Crystal; Case; Method; Remark; NQCC C_Q for ¹⁷O [MHz]
low-density amorphous InGaZnO4 (4.75 g/cm³); "O atom (bonded to 2 Ga and 1 Zn; 2.82 Å from the defect) at an O vacancy (charge 0; the missing O was bonded to 1 In and 2 Zn; nearest metals In at 2.0 Å, Zn at 2.2 Å, Zn at 2.6 Å, Ga at 3.1 Å and Ga at 3.3 Å)"; HSE06 on r2SCAN geometries; "such values missed their lab check; a learned potential made the glass; includes a lasting rearrangement of the glass"; 4.56